Crystal, Symmetry, Functional, Electron effective mass for density of states calculations [m₀], Nc at room temperature [cm^-3], gap to the next-higher conduction band [eV], Hole effective mass [m₀], Hole DOS effective mass [m₀], NV (300 K) [cm^-3]
triclinic C16H11BrO2, #2, r²SCAN+rVV10, 4.4, 2.3e+20, 0.11, 4.5, 4.7, 2.5e+20
monoclinic cesium thallium fluoride (Cs2Tl3F5), #12, DFT-r2SCAN, 1.2, 3.5e+19, 0.47, 2.3, 4.6, 2.5e+20
Na3CdIn3Br8, R-3m, r²SCAN+rVV10, 0.59, 1.1e+19, 0.29, 0.84, 1.5, 4.5e+19
CuScSnS4, Imma, DFT-r2SCAN, 0.19, 2.2e+18, 0.14, 0.83, 1.3, 3.6e+19